Calculations on V2Ba3S8 [No. 166] with HSEsol yield a formation energy from the elements of -1.6 eV per atom.
With r²SCAN, we obtain for Al2Ge2O7 [No. 15] a bulk modulus B of 121 GPa.